First-principles data

crystal  system  method  remark  result
Si vacancy with added 3 H near the interface of nitrided SiO2 on 4H-SiC(11-20)  2.2 Å into the 4H-SiC from interface 1  HSE06  one site in one model; a nearby site is lower; a lower state of another sort isn't counted; not checked against measurements  binding energy (positive if bound) relative to 3 free H atoms (Fermi level at the CBM of 4H-SiC) 11.60 eV
Ga vacancy with added 3 H near the interface of Al2O3 on As-terminated In0.5Ga0.5As(001)  5.4 Å into the In0.5Ga0.5As from interface 1, the upper As-terminated (001) face of In0.5Ga0.5As against Al2O3  HISS  one site in one model; not checked against measurements  E$_b$ relative to 3 isolated H atoms (E$_b$ > 0 if bound), E$_F$ at the conduction band minimum of In$_{0.5}$Ga$_{0.5}$As 8.26 eV